α-cristobalite SiO₂(101) with a single-silanol density of 4.9 nm⁻², gain peak (mostly the C-O stretch of CO bonded to Mo; the 3rd highest in wavenumber of 4 such) in the infrared difference spectrum (after less before, reacting groups only, field normal to the surface, 20 cm-1 line width) of the step Mo(CO)6 → Mo(CO)5* + CO, 1.6 nm² cell by r2SCAN+rVV10 (remark: such values missed their lab check in r2SCAN+rVV10; the product may have lower forms) -> wave number (harmonic) 2001 1/cm